Computed values

crystal	symmetry	functional	result
tetragonal ZrTaAg	P4/nmm	r2SCAN	interband ε_2 at 3 eV 14; interband ε_2 at 5 eV 10
RhGe2Te2Se2	C2/m	r2SCAN+rVV10	interband ε_2 at 3 eV 11; interband ε_2 at 5 eV 10
hexagonal ScPtP	P-6m2	r2SCAN	interband ε_2 at 3 eV 13; interband ε_2 at 5 eV 6.7
rhombohedral Y8BiSb3Te4	R-3m	r2SCAN+rVV10	interband ε_2 at 3 eV 8.5; interband ε_2 at 5 eV 10
trigonal MgZr	P-3m1	r2SCAN	interband ε_2 at 0.5 eV 80; interband ε_2 at 0.75 eV 60; interband ε_2 at 1 eV 41; interband ε_2 at 1.25 eV 42; interband ε_2 at 1.5 eV 34; interband ε_2 at 2 eV 21
tetragonal Ca2Pd4AlSi3	P-4m2	r2SCAN	interband ε_2 at 0.5 eV 83; interband ε_2 at 0.75 eV 56; interband ε_2 at 1 eV 28; interband ε_2 at 1.25 eV 21; interband ε_2 at 1.5 eV 16; interband ε_2 at 2 eV 10
SrMg6Sn6	Immm	r2SCAN	interband ε_2 at 0.5 eV 81; interband ε_2 at 0.75 eV 47; interband ε_2 at 1 eV 37; interband ε_2 at 1.25 eV 30; interband ε_2 at 1.5 eV 30; interband ε_2 at 2 eV 33
tetragonal Cu5Au2Ga	I4/mmm	r2SCAN	interband ε_2 at 3 eV 7.5; interband ε_2 at 5 eV 5.6
monoclinic Ta6Mo	C2/m	r2SCAN	interband ε_2 at 3 eV 18; interband ε_2 at 5 eV 16
tetragonal Ca5Ag3	I4/mcm	r2SCAN	interband ε_2 at 3 eV 2.4; interband ε_2 at 5 eV 2.9
monoclinic Y2Rh2Ge	C2/c	r2SCAN	interband ε_2 at 3 eV 14; interband ε_2 at 5 eV 8.3
monoclinic Ba2Zn2SnAs4	C2/m	r2SCAN+rVV10	interband ε_2 at 3 eV 14; interband ε_2 at 5 eV 9.0
tetragonal BaIrInGe	P4/nmm	r2SCAN	interband ε_2 at 3 eV 7.7; interband ε_2 at 5 eV 6.3
La3AuAl3Sn2	P-62m	r2SCAN	interband ε_2 at 0.5 eV 29; interband ε_2 at 0.75 eV 21; interband ε_2 at 1 eV 36; interband ε_2 at 1.25 eV 35; interband ε_2 at 1.5 eV 30; interband ε_2 at 2 eV 25
tetragonal Ag4AuO4	I4/m	r2SCAN	interband ε_2 at 3 eV 8.3; interband ε_2 at 5 eV 3.1
La3Pd20Ge6	Fm-3m	r2SCAN	interband ε_2 at 0.5 eV 75; interband ε_2 at 0.75 eV 30; interband ε_2 at 1 eV 29; interband ε_2 at 1.25 eV 31; interband ε_2 at 1.5 eV 23; interband ε_2 at 2 eV 14